Computed values

| crystal | symmetry | system | theory | remark | result |
|---|---|---|---|---|---|
| InMe3 adsorbed on GaN(10-10), with one NH2 on each top Ga and one H on each top N | - | adsorbed as the whole molecule, 1.01 per square nanometre | HSE06-D3//r2SCAN+rVV10 | not checked against measurements | adsorption energy (negative if bound) -1.19 eV |
| MoC | P-6m2 | dissolved Ga, rich limits set by the pure elements or spontaneous vacancies, ignoring other compounds | r²SCAN | this method missed its lab check; this route is in doubt | equilibrium activation energy for diffusion by the Mo vacancy mechanism, relative to its most stable site (Mo-rich limit) 8.10 eV; activation energy for Mo-vacancy-mediated diffusion at equilibrium under C-rich conditions, referenced to the most stable site 7.67 eV |
| reaction Ru(cyclo[CCHCHCHCH])(Cp)* → Ru(Cp)* + cyclo[CCHCHCHCH]* on Al/Ru-terminated RuAl(110) | - | - | harmonic transition-state theory on rev-vdW-DF2 | this method missed its lab check on barriers; the barrier may be too low, as DFT didn't follow the whole path | log10 of the backward rate constant in site⁻¹ s⁻¹ at 300 °C and unit coverages 7.7 |
| NbCl5 adsorbed on bare monoclinic HfO2(-111) | - | coverage 0.76 per nm², intact | r2SCAN+rVV10 | at best metastable, as a reacted form is lower in r2SCAN+rVV10 | distortion energy of the surface on adsorption 1.75 eV; adsorbate preparation energy 1.74 eV; E_int between the deformed adsorbate and surface -6.91 eV; nonlocal dispersion contribution to the adsorption energy -0.69 eV; ΔZPE_ads 0.03 eV; highest harmonic ν̃ of the adsorbate 397 cm^-1 |
| amorphous oxide with a metal composition of In:Ga:Zn = 5:1:6 | - | O atom (bonded to 2 In and 2 Zn; 3.25 Å from the defect) at an O vacancy (charge +2; the missing O was bonded to 2 In and 2 Zn; nearest metals Zn at 2.2 Å, In at 2.2 Å, Zn at 2.6 Å, In at 2.6 Å and Ga at 3.3 Å) | HSE06 on r2SCAN geometries | such values missed their lab check; a learned potential made the glass | NQCC C_Q for ¹⁷O 2.23 MHz |
| rock-salt lead selenide | - | substitutional antimony impurity at the lead site, optimal growth conditions for doping, Sb at 0 eV and Pb at -0.85 eV on a chemical-potential scale where the pure elements are 0 | r2SCAN+rVV10 with HSE06 band edges | not checked against measurements | defect formation energy of the +1 charge state for EF at the valence band edge -0.10 eV; formation energy with the Fermi level at midgap 0.27 eV |
| 4H-silicon carbide | P63mc | molybdenum interstitial, 4H polytype, charge +2, spin 1, about Cs symmetry, nucleus: C with 4 Si at 1.85 to 2.04 Å and 1 Mo at 2.17 Å, 2.17 Å from the atom with the most spin, mean of 2 alike | PBEsol on HSE06 geometries | the ground state is unsure | isotropic ¹³C hyperfine coupling constant 0.00 MHz; dipolar ¹³C hyperfine coupling constant T (A∥ = a_iso + 2T) 4.39 MHz; Voronoi spin population of the atom 0.108 electrons |
| cubic scandia | Ia-3 | pair made of a substitutional zirconium impurity at the scandium site and a substitutional nitrogen impurity at the oxygen site, charge 0, on the Sc site with 6 O at 2.08 to 2.16 Å, atom: Zr with 1 N at 2.02 Å and 5 O at 2.09 to 2.19 Å, part of the defect | PBEsol ΔSCF on r2SCAN geometries | such values missed their lab check, which had only other elements | Zr 3d core-level shift with respect to Zr_Sc in the +1 charge state -0.94 eV |